Task: estimate the DFT (LDA) result for PtCu₃Al₆ [Pm] (under uniaxial strain of -1% in the [001] direction).
Answer: electronic density of states near the Fermi level (within about 0.2 eV) 0.263 states/eV per atom

Q: What does DFT-PBEsol give for MnZr₂MoB₈ [Pmmm]?
A: The electronic density of states near the Fermi level (within about 0.4 eV) is 0.331 states/eV per atom, the spin polarization P close to the Fermi level is 17.11 % and the maximum local spin moment is 2.724 μB.

Q: What does TPSS give for IrTe₂ [C2/m] (biaxially strained by +1% in the (001) plane)?
A: The electronic density of states near the Fermi level (within about 0.2 eV) is 0.209 states/eV per atom.

Task: estimate the DFT-PBE result for Ag₂Tl₂AsCl [Pmn2₁] (under uniaxial strain of -1% in the [001] direction).
Answer: electronic density of states near the Fermi level (within about 0.4 eV) 0.134 states/eV per atom, E(ε) − E(0) 0.099 meV/atom and stress along the uniaxial loading direction (positive for tension) -0.210 GPa

Q: What does PBE+D3(BJ) give for LiLaSn2O6 [Pmm2] (remark: doubtful)?
A: The reciprocal of the direction-averaged inverse hole effective mass is 1.839 mₑ.

Q: What does DFT-PBE give for GeSnO₄ [P2₁] (remark: doubtful)?
A: The reciprocal of the direction-averaged inverse hole effective mass is 5.084 mₑ.

Task: estimate the HSE06@PBE result for Sn₂Ge₂SeTe₃ [Cm] (under uniaxial strain of -3% in the [001] direction).
Answer: theoretical minimum direct band gap 0.625 eV

Q: What does DFT-PBEsol give for NaInO₂ [R3̄m] (under uniaxial strain of -2% in the [112̄0] direction)?
A: The c is 16.46 Å, the volumetric mass density is 5.715 g/cc, the average nearest-neighbor distance is 2.251 Å, the minimum distance from In to its nearest neighbors is 2.195 Å, the first-shell In bond distance (max.) is 2.222 Å and the average lateral strain is 0.521 %.
Experiment gives unstrained NaInO2 (CsCl2I type, R-3m) a = 3.235, c = 16.35 Å.